{"compound": "beta-lithium orthovanadate", "method": "DD-RSH-CAM", "calculated E_g^dir − E_g (DD-RSH-CAM) [eV]": 0.06}
{"compound": "Ca₃Mg₂Te₅", "space_group": "P6₃/mmc", "method": "DD-RSH-CAM with spin-orbit coupling", "calculated E_g^dir − E_g (DD-RSH-CAM) [eV]": 0.67}
{"compound": "Ba₂LuHfHO₅", "space_group": "Pmc2₁", "method": "DD-RSH-CAM with spin-orbit coupling", "calculated E_g^dir − E_g (DD-RSH-CAM) [eV]": 0.20}
{"compound": "Cs₂Zn₃S₄", "space_group": "Ibam", "method": "DD-RSH-CAM with spin-orbit coupling", "calculated E_g^dir − E_g (DD-RSH-CAM) [eV]": 0.00}
{"compound": "RbCdAs", "space_group": "P4/nmm", "method": "DD-RSH-CAM with spin-orbit coupling", "calculated E_g^dir − E_g (DD-RSH-CAM) [eV]": 0.06}
{"compound": "Ba₄O(O₂)₃", "space_group": "C2/m", "method": "DD-RSH-CAM with spin-orbit coupling", "calculated E_g^dir − E_g (DD-RSH-CAM) [eV]": 0.00}
{"compound": "Li₄Ca₄Sb₃As", "space_group": "Pmn2₁", "method": "DD-RSH-CAM with spin-orbit coupling", "calculated E_g^dir − E_g (DD-RSH-CAM) [eV]": 0.00}
{"compound": "CuHg₂BS₄", "space_group": "I4̄", "method": "DD-RSH-CAM with spin-orbit coupling", "calculated E_g^dir − E_g (DD-RSH-CAM) [eV]": 0.00}
{"compound": "InGaAl₂Sb₄", "space_group": "I4̄2m", "method": "DD-RSH-CAM with spin-orbit coupling", "calculated E_g^dir − E_g (DD-RSH-CAM) [eV]": 0.24}
{"compound": "Bi₃SbS₆", "space_group": "P2₁/m", "method": "DD-RSH-CAM with spin-orbit coupling", "calculated E_g^dir − E_g (DD-RSH-CAM) [eV]": 0.23}
{"compound": "SrPbIn₂Ge₈N₁₄", "space_group": "P1", "method": "DD-RSH-CAM with spin-orbit coupling", "calculated E_g^dir − E_g (DD-RSH-CAM) [eV]": 0.17}
{"compound": "Al₄SeS₃", "space_group": "P6₃/mmc", "method": "DD-RSH-CAM with spin-orbit coupling", "calculated E_g^dir − E_g (DD-RSH-CAM) [eV]": 0.00}
{"compound": "BaWS₄", "space_group": "I4₁/acd", "method": "DD-RSH-CAM with spin-orbit coupling", "calculated E_g^dir − E_g (DD-RSH-CAM) [eV]": 0.01}
{"compound": "Li2SrSn2Te4", "space_group": "R-3m", "method": "DD-RSH-CAM with spin-orbit coupling", "calculated E_g^dir − E_g (DD-RSH-CAM) [eV]": 0.00}
{"compound": "zircon-type yttrium orthovanadate", "method": "DD-RSH-CAM with spin-orbit coupling", "calculated E_g^dir − E_g (DD-RSH-CAM) [eV]": 0.00}
{"compound": "LaBiAl2O6", "space_group": "Cmc21", "method": "DD-RSH-CAM with spin-orbit coupling", "calculated E_g^dir − E_g (DD-RSH-CAM) [eV]": 0.04}
{"compound": "SrY₂Ga₂O₇", "space_group": "I4/mmm", "method": "DD-RSH-CAM with spin-orbit coupling", "calculated E_g^dir − E_g (DD-RSH-CAM) [eV]": 0.13}
{"compound": "niobium pentoxide (Nb₂O₅)", "space_group": "Pmmn", "method": "DD-RSH-CAM with spin-orbit coupling", "calculated E_g^dir − E_g (DD-RSH-CAM) [eV]": 0.81}
{"compound": "chalcopyrite zinc silicon arsenide", "method": "DD-RSH-CAM with spin-orbit coupling", "calculated E_g^dir − E_g (DD-RSH-CAM) [eV]": 0.00}
{"compound": "Cs2CaCdCl6", "space_group": "Fm-3m", "method": "DD-RSH-CAM with spin-orbit coupling", "calculated E_g^dir − E_g (DD-RSH-CAM) [eV]": 0.00}
{"compound": "arsenolite (arsenic trioxide)", "method": "DD-RSH-CAM with spin-orbit coupling", "calculated E_g^dir − E_g (DD-RSH-CAM) [eV]": 0.06}
{"compound": "Zr2TeO6", "space_group": "P21/c", "method": "DD-RSH-CAM with spin-orbit coupling", "calculated E_g^dir − E_g (DD-RSH-CAM) [eV]": 0.20}
{"compound": "monticellite (calcium magnesium orthosilicate)", "method": "DD-RSH-CAM", "calculated E_g^dir − E_g (DD-RSH-CAM) [eV]": 0.00}
{"compound": "gallium(III) sulfide (Ga₂S₃)", "space_group": "Cmc2₁", "method": "DD-RSH-CAM with spin-orbit coupling", "calculated E_g^dir − E_g (DD-RSH-CAM) [eV]": 0.00}